Simulation summary

Calculations on trizinc diantimonide in Pn-3m (under 4.5 GPa pressure) with r2SCAN (remark: doubtful) yield an electronic DOS in a window of about ±0.2 eV centered on the Fermi energy of 0.240 states/eV per atom.

With r2SCAN, we obtain for δ-AuSn in P63/mmc (+1% uniaxial strain along [11-20]) an electronic DOS in a window of about ±0.2 eV centered on the Fermi energy of 0.313 states/eV per atom, an average Fermi velocity of 11.81 10⁵ m/s, an energy difference ΔE with respect to the unstrained lattice of 0.055 meV atom⁻¹ and a uniaxial normal stress (compression negative) of 0.256 GPa.

Calculations on InAuPd2 in Fm-3m with SCAN yield an electronic DOS in a window of about ±0.2 eV centered on the Fermi energy of 0.373 states/eV per atom and an average Fermi velocity of 9.295 10⁵ m/s.

Calculations on Ga2SbCl in P-6m2 with PBE yield an electronic DOS in a window of about ±0.2 eV centered on the Fermi energy of 0.236 states/eV per atom.

With rev-vdW-DF2, we obtain for MgSiPAs in R3m an electronic DOS in a window of about ±0.2 eV centered on the Fermi energy of 0.350 states/eV per atom and an average Fermi velocity of 3.150 10⁵ m/s.

With LDA (VWN), we obtain for Mn3NiN in Pm-3m (+1.5% uniaxial strain along [001]) an electronic DOS in a window of about ±0.2 eV centered on the Fermi energy of 1.353 states/eV per atom and a maximum site-projected spin moment of 0.000 Bohr magnetons.

With r2SCAN, we obtain for TlAg2Li in I4/mmm (constrained to the LiPd2Tl lattice) an electronic DOS in a window of about ±0.2 eV centered on the Fermi energy of 0.257 states/eV per atom and an average Fermi velocity of 12.91 10⁵ m/s.

With r2SCAN, we obtain for Zr3NbC2Ge2 in Cmm2 an electronic DOS in a window of about ±0.2 eV centered on the Fermi energy of 0.482 states/eV per atom.

Calculations on MnP-type ruthenium arsenide with rSCAN yield an electronic DOS in a window of about ±0.2 eV centered on the Fermi energy of 0.682 states/eV per atom.

Calculations on Pd2GeSi in P21 ((001) in-plane biaxial strain of +2.4%, no out-of-plane cell relaxation) with PBEsol yield an electronic DOS in a window of about ±0.2 eV centered on the Fermi energy of 0.323 states/eV per atom, an energy difference ΔE with respect to the unstrained lattice of 17.89 meV atom⁻¹ and a mean in-plane normal stress in the tension-positive convention of 7.543 GPa.

With r2SCAN+rVV10+SOC, we obtain for Ti6BC3 in Amm2 (constrained to the Mo6BC3 lattice) an electronic DOS in a window of about ±0.2 eV centered on the Fermi energy of 0.715 states/eV per atom.

Calculations on Cu3Fe3Sb2 in P-4m2 with BLYP yield an electronic DOS in a window of about ±0.2 eV centered on the Fermi energy of 0.766 states/eV per atom, a spin polarization around the Fermi energy of -45.49 % and a maximum site-projected spin moment of 2.380 Bohr magnetons.

With PBE, we obtain for FeCo2NiB4 in Pm (remark: doubtful) an electronic DOS in a window of about ±0.2 eV centered on the Fermi energy of 0.232 states/eV per atom.

Calculations on InCuH2O2 in P-4m2 (at 2 GPa) with BLYP (remark: doubtful) yield an electronic DOS in a window of about ±0.2 eV centered on the Fermi energy of 0.121 states/eV per atom.

Calculations on tantalum monocarbide in P63/mmc with optB86b-vdW yield an electronic DOS in a window of about ±0.2 eV centered on the Fermi energy of 0.428 states/eV per atom and an average Fermi velocity of 6.239 10⁵ m/s.

With PBE+D3(BJ), we obtain for PtTiHfSe6 in P3m1 (+1.5% isotropic strain within the (0001) plane) an electronic DOS in a window of about ±0.2 eV centered on the Fermi energy of 0.238 states/eV per atom, an energy difference ΔE with respect to the unstrained lattice of 4.170 meV atom⁻¹ and a mean in-plane normal stress in the tension-positive convention of 2.114 GPa.